Compound; Symmetry; Case; Method; Remark; Formation energy E_f [eV]
Ge3Si7; Imm2; neutral Ge vacancy (site 1 of 2), 30-atom cell, Si-rich; PBEsol; -; 3.42
Ga2InN3; P3m1, No. 156; neutral In interstitial, 36-atom cell, from the pure elements; PBEsol; -; 6.64
NbSi4Ti; F222, No. 22; neutral Ti vacancy, 36-atom cell, from the pure elements; PBE; -; 3.86
SeTa2; P4/nmm, No. 129; neutral B in an interstitial position, 24-atom cell, Ta-rich; r2SCAN+D3(BJ); -; 1.00
rutile SnO2; P42/mnm; neutral Sn vacancy, 24-atom cell, O-rich; r2SCAN; doubtful: it includes the strain energy of another functional's geometry; 7.58
TaSiC2; P63mc; neutral Ta vacancy, 32-atom cell, from the pure elements; PBE; doubtful: it includes the strain energy of another functional's geometry; 3.30
SrZn13; Fm-3c, No. 226; neutral Zn interstitial, 28-atom cell, Sr-rich; PBEsol; -; 2.89
Al4CuIr; R-3m, No. 166; neutral H in an interstitial position, 24-atom cell, from the pure elements; r2SCAN; -; 0.41
Ge3W2; I4/mmm, No. 139; neutral W vacancy, 25-atom cell, Ge-rich; PBE; doubtful: it includes the strain energy of another functional's geometry; 1.26
SnSiO4; I41/amd; neutral Si-on-Sn antisite, 36-atom cell, from the pure elements; MACE-MPA-0 (machine-learned potential); -; 0.13
Al3As2Ga2P3; Cm, No. 8; neutral antisite As on the Ga sublattice (next to 2 As and 2 P), 30-atom cell, from the pure elements; r2SCAN; doubtful: it includes the strain energy of another functional's geometry; 2.57
ZrPtSi2; Pmn21; neutral Si vacancy (next to 4 Pt, 3 Si and 3 Zr), 32-atom cell, from the pure elements; PBEsol; -; 0.33
fluorite-type Ga2Pt; Fm-3m, No. 225; neutral Ga vacancy, 24-atom cell, Pt-rich; PET-OMat-S (machine-learned potential); -; 0.41
C5Si4Sn; Cm, No. 8; neutral Cu in an interstitial position, 30-atom cell, from the pure elements; r2SCAN; doubtful: it includes the strain energy of another functional's geometry; 5.26
AlBaGe; P-6m2, No. 187; neutral Al vacancy, 24-atom cell, from the pure elements; PBE; -; 0.95
Al3N6Sc2Y; C2, No. 5; neutral H in an interstitial position, 36-atom cell, from the pure elements; SevenNet-l3i5 (machine-learned potential); -; 1.07
rock salt BaO; Fm-3m, No. 225; neutral O vacancy, 32-atom cell, Ba-rich; r2SCAN; -; 0.64
Se3TeW2; P3m1, No. 156; neutral Se vacancy (site 1 of 3), 24-atom cell, from the pure elements; r2SCAN+rVV10; doubtful: it includes the strain energy of another functional's geometry; 3.62
epsilon-Ti2N; P42/mnm; neutral Ti vacancy, 24-atom cell, Ti-rich; revPBE; doubtful: it includes the strain energy of another functional's geometry; 3.46
Zr2GeSiO8; Cmm2; neutral O vacancy (site 3 of 4), 24-atom cell, from the pure elements; LDA; doubtful: it includes the strain energy of another functional's geometry; 5.01
As5In6P; Cm, No. 8; neutral In vacancy (site 5 of 6), 36-atom cell, from the pure elements; r2SCAN+D3(BJ); doubtful: it includes the strain energy of another functional's geometry; 4.13
Hg3Mg5; P6_3/mcm, No. 193; neutral antisite Hg on the Mg sublattice (5-fold site), 32-atom cell, Mg-rich; PBE+D3(BJ); doubtful: it includes the strain energy of another functional's geometry; 0.86
Zr2AlC MAX phase; P63/mmc; neutral Al vacancy, 32-atom cell, from the pure elements; PBEsol; -; 2.58
NbS2Se2W; P3m1, No. 156; neutral antisite Se on the W sublattice, 24-atom cell, from the pure elements; SevenNet-0 (machine-learned potential); doubtful: it includes the strain energy of another functional's geometry; 4.37
HNaO; Pbcm, No. 57; neutral H interstitial, 24-atom cell, from the pure elements; SevenNet-l3i5 (machine-learned potential); -; 1.28
CrN2Nb2W; P4mm, No. 99; neutral Nb vacancy (site 2 of 2), 24-atom cell, from the pure elements; PET-OMAD-S (machine-learned potential); -; 3.08
Al3As3Ga2Sb2; P1, No. 1; neutral As interstitial, 30-atom cell, from the pure elements; PBEsol; -; 2.16
MgO2Zn; P3m1, No. 156; neutral antisite Zn on the Mg sublattice, 36-atom cell, from the pure elements; PBE+D3; doubtful: it includes the strain energy of another functional's geometry; 2.35
In3P2As; P3m1; neutral In vacancy (site 4 of 6), 36-atom cell, from the pure elements; PET-OMAD-S (machine-learned potential); -; 3.92
Ag5SnPbO6; P312; neutral Pb interstitial, 26-atom cell, from the pure elements; PBE; -; 1.15
Se4TaW; P-6m2, No. 187; neutral antisite Se on the Ta sublattice, 24-atom cell, from the pure elements; PET-OMat-S (machine-learned potential); doubtful: it includes the strain energy of another functional's geometry; 3.89
B1 NZr; -; neutral B in an interstitial position, 32-atom cell, N-rich; TPSS; doubtful: it includes the strain energy of another functional's geometry; 3.92